## Nb6Sn2As [P-62m]
DFT (PBEsol) results
electronic DOS in a window of about ±0.2 eV centered on the Fermi energy: 0.898 states/eV per atom
arithmetic mean of the Voigt and Reuss shear moduli: 62.84 GPa
Young's modulus (Voigt–Reuss–Hill average): 167.8 GPa
elastic constant C11: 259.9 GPa
elastic constant C12: 145.1 GPa
elastic constant C13: 121.9 GPa